Calculated properties

r²SCAN+rVV10 predicts that the etch step (*N)3Si(NH2) + HF(g) → (*N)3SiF + NH3(g) (HF replacing NH2, with a neighbouring group of the surface as the proton's relay) on β-Si3N4(10-10) (NH2: 4.5 nm⁻², NH: 4.5 nm⁻²) (1.32 nm² cell) has a change in the cell's outward dipole (after the step, with any gaseous product gone, from the surface before the step) of -0.15 e Å.

r²SCAN+rVV10 predicts that the reaction SiHCl3(g) + H* → SiHCl2* + HCl(g) (exchange with a surface group; the two bonds swap partners) at a surface Si atom on hydrogen-terminated Si(111) surface (1.15 nm² cell) has a change in the cell's outward dipole (at the transition state, from the surface before the step) of -0.45 e Å, a Hirshfeld charge of the reacting H atom (at the transition state) of -0.02 e, a Hirshfeld charge of the reacting Cl atom (at the transition state) of -0.20 e and a change in the cell's outward dipole (after the step, with any gaseous product gone, from the surface before the step) of -0.17 e Å.